Simulation summary

According to r2SCAN+rVV10, the reaction OH* + CF3COOH → O2CCF3* + H2O (surface group's replacement) on hydroxylated (0001) surface of wurtzite-type ZnO, bearing 5.6 bridging OH groups per square nanometre (1.08 nm² cell) (remark: the polar slab has an unscreened field; the product isn't quite the equation's) has a length of the new Zn-O bond in the product of 2.08 Å.